Simulation summary

the reaction RuCp2* → Ru(cyclo[CCHCHCHCH])(Cp)* + H* on Ru(0001) precovered with 7.5 NH per nm², 1.59 nm² cell / rev-vdW-DF2 / C-H distance in the transition state (breaking bond): 1.52 Å / magnitude of the transition state's imaginary frequency (rigid slab): 874 cm-1 / net Bader charge on the adsorbate in the transition state: -0.30 e / zero-point correction to the forward barrier: -0.21 eV
dissociation of adsorbed CH into C* and H* on Ir(211) / rev-vdW-DF2 / C-H distance in the transition state (breaking bond): 1.51 Å / magnitude of the transition state's imaginary frequency (rigid slab): 956 cm-1 / net Bader charge on the adsorbate in the transition state: -0.43 e / zero-point correction to the forward barrier: -0.13 eV